Compound; Space group; Functional; Remark; X-ray absorption cross section at the first maximum of the fluorine K edge from the Bethe–Salpeter equation [Mb]
F4 Mg1 Ra1; Cmcm; the Bethe-Salpeter equation for an X-ray absorption spectrum (on r²SCAN's bands); at one of F's 3 sites; 1.82
F1 O2 Rb1 S1; P2_1/m; the Bethe-Salpeter equation for an X-ray absorption spectrum (on r²SCAN's bands); -; 2.09
cubic MoF6; -; the Bethe-Salpeter equation for an X-ray absorption spectrum (on r²SCAN's bands); -; 2.02
F6 Rb3 Y1; Fm-3m; the Bethe-Salpeter equation for an X-ray absorption spectrum (on r²SCAN's bands); -; 2.24
F6 Na3 Rh1; Fm-3m; the Bethe-Salpeter equation for an X-ray absorption spectrum (on r²SCAN's bands); -; 1.45
F6 Ga1 Tl3; Fm-3m; the Bethe-Salpeter equation for an X-ray absorption spectrum (on r²SCAN's bands); -; 1.26
Cs1 F2 Na1; P4/nmm; the Bethe-Salpeter equation for an X-ray absorption spectrum (on r²SCAN's bands); at one of F's 2 sites; 1.87
Bi1 Cl1 F8; P-1; the Bethe-Salpeter equation for an X-ray absorption spectrum (on r²SCAN's bands); at one of F's 8 sites; 1.94
Cu1 F1 S1 Sr1; P4/nmm; the Bethe-Salpeter equation for an X-ray absorption spectrum (on r²SCAN's bands); -; 1.09
fluorite CdF2; Fm-3m; the Bethe-Salpeter equation for an X-ray absorption spectrum (on r²SCAN's bands); -; 1.41
F8 Sb2 Zn1; C2/m; the Bethe-Salpeter equation for an X-ray absorption spectrum (on r²SCAN's bands); at one of F's 3 sites; 1.65
F6 Li1 P1; R-3; the Bethe-Salpeter equation for an X-ray absorption spectrum (on r²SCAN's bands); -; 1.99
SrYF5; C2/c; the Bethe-Salpeter equation for an X-ray absorption spectrum (on r²SCAN's bands); at one of F's 3 sites; 0.51
F6 Ga1 K3; Fm-3m; the Bethe-Salpeter equation for an X-ray absorption spectrum (on r²SCAN's bands); -; 0.56